Computed values

manganese(II) chromate [Cmcm, #63] by r²SCAN+U -> bulk modulus 63 GPa